DFT results

[r2SCAN+rVV10] Rb3PrNd2Te6 (C2/m): electron effective mass = 0.49 m_0
[DFT-r2SCAN] HfZrTiNi2Pd2As4 (Pm) (remark: metallic, and in good metals electrons carry most of the heat): ratio of bulk modulus to shear modulus = 2.25, longitudinal sound velocity = 5.10 km/s, transverse sound velocity = 2.69 km/s, average sound velocity = 3.01 km/s, ΘD = 353 K, minimal lattice thermal conductivity (k_min) = 0.90 W m-1 K-1
[DFT-r2SCAN] ScMg3Ir8 (P3m1): ε′(633 nm) = -2.2, ε2 at 633 nm = 33
[r2SCAN+U] Sm2Co(SO4)2(TeO3)2 (P-1): Weiss temperature neglecting the 4f magnetic moments = -2.8 K
[r2SCAN shifted to the HSE06 gap] Dy2Sn2O7 (Fd-3m) (remark: 4f levels left out): static index of refraction (electronic only) = 1.94, high-frequency dielectric constant ε∞ = 3.77, 589 nm refractive index = 1.97, reciprocal dispersive power = 43, photon energy at which the direct absorption coefficient reaches 1 μm⁻¹ = 5.15 eV, computed optical absorption onset relative to Eg = 0.61 eV
[r2SCAN+rVV10] In3TeCl7 (Cm): In 5s orbital occupancy per atom = 0.9, normalized first moment of the occupied In 5s projected density of states about the VBM = -5.95 eV, In 5p orbital occupancy per atom = 1.4, Te 5s orbital occupancy per atom = 1.7, normalized first moment of the occupied Te 5s projected density of states about the VBM = -9.44 eV, Te 5p orbital occupancy per atom = 4.2
[r2SCAN+rVV10] P (Pm): average Bader volume per P atom = 22.9 Å³
[r2SCAN+rVV10 shifted to the HSE06 gap] Cs2CeSnS4 (P2/m): static index of refraction (electronic only) = 2.66, high-frequency dielectric constant ε∞ = 7.09, 589 nm refractive index = 2.25, optical anisotropy Δn in the long-wavelength limit = 0.632, double refraction for 589 nm light = 0.656, photon energy at which the direct absorption coefficient reaches 1 μm⁻¹ = 1.08 eV
[r2SCAN+U] VOF2 (Cc): formation enthalpy = -2.9 eV per atom
[DFT-r2SCAN] CaPdZnAl (R3m): bare intraband plasma frequency ħω_p = 5.99 eV, smallest principal Drude plasma energy ħω_p = 3.46 eV, lowest plasmon energy = 3.26 eV, photon-energy span of the clear window above the plasmon = 0.00 eV, plasmonic quality factor −ε1/ε2 at 633 nm = 1.4, absorptance averaged over the solar spectrum in the opaque limit = 32 %
[r2SCAN+rVV10] Np2H2I3Cl (P3m1): me* in the ab plane = 1.4 m_0, conduction-band effective mass along c = 22 m_0
[DFT-r2SCAN] YFe2Al2B (P4/mmm): interband contribution to ε2 at 0.5 eV = 60, interband contribution to ε2 at 0.75 eV = 47, interband contribution to ε2 at 1 eV = 28, interband contribution to ε2 at 1.25 eV = 21, interband contribution to ε2 at 1.5 eV = 17, interband contribution to ε2 at 2 eV = 13